DFT results

crystal, space group, functional, colour CIELAB (L*), colour CIELAB (a*), colour CIELAB (b*), colour CIELAB (C*)
Ca2ScRh7P3, I-4m2, DFT-r2SCAN, 79, 3, 4, 5